{"formula": "Ca8Li6AlCd", "sg": "Cmmm, No. 65", "case": "lattice fixed to that of Ca8Zn6AlCd", "xc": "DFT-r2SCAN", "density of states within about 0.4 eV of the Fermi level [states/eV per atom]": 0.714}
{"formula": "Co6Sn5Al", "sg": "Cmmm", "case": "+1.2% biaxial strain in the (010) plane", "xc": "DFT-PBEsol", "density of states within about 0.4 eV of the Fermi level [states/eV per atom]": 0.670, "spin polarisation near the Fermi level [%]": -36.79, "largest spin moment on one atom [μB]": 0.688, "energy relative to the unstrained cell [meV/atom]": 1.584, "mean in-plane stress, positive in tension [GPa]": 1.617}
{"formula": "Ag4Cu5Al3", "sg": "P3m1, No. 156", "xc": "DFT-r2SCAN", "density of states within about 0.4 eV of the Fermi level [states/eV per atom]": 0.253}
{"formula": "FeCoNi", "sg": "Pnma", "xc": "MS1", "density of states within about 0.4 eV of the Fermi level [states/eV per atom]": 0.798, "spin polarisation near the Fermi level [%]": -59.84, "largest spin moment on one atom [μB]": 2.736}
{"formula": "PbSn2HgTe4", "sg": "Imma, No. 74", "case": "ordered Imma structure with 62% unlike-atom pairs", "xc": "SOGGA", "density of states within about 0.4 eV of the Fermi level [states/eV per atom]": 0.365}
{"formula": "ZrIrSi", "sg": "Pnma, No. 62", "xc": "DFT-PBEsol", "density of states within about 0.4 eV of the Fermi level [states/eV per atom]": 0.531, "energy relative to the P-62m structure [meV/atom]": -38.00}
{"formula": "SiGe10C3", "sg": "Imm2, No. 44", "xc": "BEEF-vdW", "remark": "doubtful", "density of states within about 0.4 eV of the Fermi level [states/eV per atom]": 0.147}
{"formula": "NbCoNiAl", "sg": "F-43m, No. 216", "xc": "DFT-r2SCAN", "density of states within about 0.4 eV of the Fermi level [states/eV per atom]": 0.651, "spin polarisation near the Fermi level [%]": -43.28}
{"formula": "FeSn2", "sg": "Fddd, No. 70", "xc": "DFT-HSE06", "density of states within about 0.4 eV of the Fermi level [states/eV per atom]": 0.332, "spin polarisation near the Fermi level [%]": -1.75, "largest spin moment on one atom [μB]": 2.969, "lab value": "FeSn2 (C16 (CuAl2 type), I4/mcm): ordered moment 1.64 μB (for Fe, 5 K)"}
{"formula": "Sr6LiMgIn4", "sg": "C2/m, No. 12", "case": "under uniaxial strain of -1.5% in the [100] direction, other dimensions fixed", "xc": "DFT-HSE06", "density of states within about 0.4 eV of the Fermi level [states/eV per atom]": 0.603}
{"formula": "TaSn2PtS8", "sg": "P2/m, No. 10", "case": "(001)-plane biaxial strain: +1%", "xc": "DFT (LDA)", "remark": "doubtful: the average over energy may be far from the value at the Fermi level itself, and can even change the other way", "density of states within about 0.4 eV of the Fermi level [states/eV per atom]": 0.237}
{"formula": "Y2ScZn6Al6", "sg": "Fmmm, No. 69", "case": "-2.4% axial strain in the [001] direction", "xc": "HISS", "density of states within about 0.4 eV of the Fermi level [states/eV per atom]": 0.198, "energy relative to the unstrained cell [meV/atom]": 5.938, "uniaxial stress, positive in tension [GPa]": -4.432}
{"formula": "Sc3SnP2", "sg": "P63/mmc, No. 194", "xc": "r2SCAN+D3(BJ)", "density of states within about 0.4 eV of the Fermi level [states/eV per atom]": 0.256}
{"formula": "AgBi2F8", "sg": "C2/m, No. 12", "xc": "mBEEF", "density of states within about 0.4 eV of the Fermi level [states/eV per atom]": 0.274}
{"formula": "Nb4IrRhAl6", "sg": "P-3m1, No. 164", "xc": "vdW-DF-cx", "density of states within about 0.4 eV of the Fermi level [states/eV per atom]": 0.560}
{"formula": "Ag8SbP2", "sg": "C2/m, No. 12", "xc": "optPBE-vdW", "density of states within about 0.4 eV of the Fermi level [states/eV per atom]": 0.245}
{"formula": "Nb4CoNi3Ge4", "sg": "I-42m, No. 121", "xc": "DFT-r2SCAN", "density of states within about 0.4 eV of the Fermi level [states/eV per atom]": 0.687}
{"formula": "Mn3Co13", "sg": "Cmm2, No. 35", "xc": "DFT-r2SCAN", "density of states within about 0.4 eV of the Fermi level [states/eV per atom]": 1.063, "spin polarisation near the Fermi level [%]": -41.04, "largest spin moment on one atom [μB]": 2.754}
{"formula": "Sc5Al3C", "sg": "P63/mcm, No. 193", "xc": "DFT-r2SCAN", "density of states within about 0.4 eV of the Fermi level [states/eV per atom]": 0.680}
{"formula": "Fe5Ni4Si3", "sg": "Imm2", "case": "Imm2 order with 50% unlike pairs", "xc": "DFT-r2SCAN", "density of states within about 0.4 eV of the Fermi level [states/eV per atom]": 0.565, "spin polarisation near the Fermi level [%]": -28.65, "largest spin moment on one atom [μB]": 2.685}
{"formula": "Ir2Rh4Al3Ga3", "sg": "Pmmm", "case": "+1.6% uniaxial strain along [100]", "xc": "v2-sregTM", "remark": "doubtful: the average over energy may be far from the value at the Fermi level itself, and can even change the other way", "density of states within about 0.4 eV of the Fermi level [states/eV per atom]": 0.348}
{"formula": "Cd6SnS3Se4", "sg": "Cm, No. 8", "case": "(001)-plane biaxial strain: +1%", "xc": "DFT-r2SCAN", "density of states within about 0.4 eV of the Fermi level [states/eV per atom]": 0.053, "energy relative to the unstrained cell [meV/atom]": 1.368, "mean in-plane stress, positive in tension [GPa]": 1.151}
{"formula": "TiMo3Se6Te2", "sg": "Imm2, No. 44", "case": "P = 8 GPa", "xc": "DFT (LDA)", "density of states within about 0.4 eV of the Fermi level [states/eV per atom]": 0.398}
{"formula": "FeTl12", "sg": "Im-3, No. 204", "xc": "DFT-PBEsol", "density of states within about 0.4 eV of the Fermi level [states/eV per atom]": 0.661, "spin polarisation near the Fermi level [%]": -32.36, "largest spin moment on one atom [μB]": 2.887}